First-principles data

Within HSE06 on r2SCAN geometries, an O atom (bonded to 1 Ga and 2 Zn; to 1 In, 1 Ga and 2 Zn without the defect; 3.61 Å from the defect) at interstitial H (charge -1; as a hydroxyl; nearest metals Ga at 2.3 Å, Zn at 2.5 Å, Ga at 2.7 Å, Ga at 2.8 Å and Zn at 3.0 Å) in amorphous InGaZnO4 of low density (4.75 g/cm³) (remark: such values missed their lab check; a learned potential made the glass; it may ionize in a larger cell; metals trap two of the electrons, and in HSE06 such forms are almost never as stable as charge +1; includes a lasting rearrangement of the glass) is found to have a quadrupole coupling C_Q of ¹⁷O of 3.13 MHz.

the elementary step I2* → 2I* on the Co(0001) surface was studied in RPBE//rev-vdW-DF2 (remark: no saddle, as the path falls straight to the products; a reactant or product has no intact minimum), where its energy of the proposed path's top relative to the gas-phase reactant equals -0.89 eV.

Within PBE0-D3(BJ) on r2SCAN+rVV10 geometries, one He atom in amorphous Ga2O3 (remark: not checked against measurements; a learned potential made the glass) is found to have a barrier to permeation (highest point of the easiest path through the glass, relative to the free gas, median over 5 cells) of 1.46 eV and a barrier to diffusion (highest point of the easiest path through the glass, relative to the lowest site, median over 5 cells) of 1.38 eV.

Within ωB97M-V//ωB97X-D3(BJ), the gas-phase dissociation TaO(OMe)2⁻ → TaO(OMe)⁻ + OCH3 (remark: not checked against measurements) is found to have a dissociation energy at 0 K of 4.89 eV.